{"compound": "zinc oxide (ZnO)", "system": "nitrogen on the oxygen site, charge +1, spin 1, about C1 symmetry, nucleus: O with 4 Zn at 1.96 to 1.98 Å, 3.14 Å from the atom with the most spin", "method": "r2SCAN on HSE06 geometries", "remark": "this charge is never the stable one", "¹⁷O quadrupole coupling constant [MHz]": -0.47, "integrated spin magnetization in the atom's Voronoi volume [electrons]": 0.036}
{"compound": "dissociation of adsorbed CH₂CHCHC into CHCHCHC* and H* on Al-terminated Al₃Ti(110)", "method": "harmonic transition-state theory on r2SCAN+rVV10//rev-vdW-DF2", "remark": "the same calculation in rev-vdW-DF2 missed its lab check on barriers", "log₁₀ of the forward rate constant kf (s⁻¹) at 200 °C": -0.3, "log₁₀ of the forward rate constant kf (s⁻¹) at 300 °C": 2.1, "log₁₀ of the forward rate constant kf (s⁻¹) at 400 °C": 3.8, "log10 of the reverse rate coefficient in s⁻¹ per surface site at 300 °C, for unit coverages of the reacting species": 1.8}
{"compound": "clean Si(001)-2×1", "system": "band of the Ge-Si stretch of SiH bonded to two Cl and Ge (mixed with the skeletal bend at SiH bonded to two Cl and Ge; one mode per cell) at the reacting site after the step SiH2Cl2(g) → SiHCl2* + H* (at the two atoms of one dimer (bare Ge and bare Ge)), 2.4 nm² cell", "method": "r2SCAN+rVV10", "remark": "the product may have lower forms", "harm. freq. [cm⁻¹]": 354, "harmonic frequency of the deuterated isotopologue (D replacing H) [cm⁻¹]": 341}
{"compound": "a free-standing (001) film of 2 cation layers cut from monoclinic (P21/c) ZrO2", "system": "with 2 × (O replaced by 2 F) on each face per 27 Å² cell", "method": "r2SCAN+rVV10", "remark": "not checked against measurements", "surface relaxation of the metal-layer spacing d_1,2 compared with the bulk crystal (first layer outermost, mean of both surfaces) [%]": 1.2}